Crystal & Space group & Functional & Remark & Result \\
\hline
MnPd₆Sb & P4/mmm, no. 123 & r²SCAN & the magnetic order is undecided & net magnetic moment μ 0.00 Bohr magnetons per atom \\
Cu7Al & Fm-3m & r²SCAN & - & shear modulus G 56 GPa; elastic modulus (E) 150 GPa \\
rhombohedral lanthanum aluminate & - & r²SCAN & without LO-TO splitting & ω_max(Γ) 767 cm-1 \\
A15 Nb₃Si & Pm-3n, no. 223 & r²SCAN & - & ΔEf -0.41 eV atom⁻¹ \\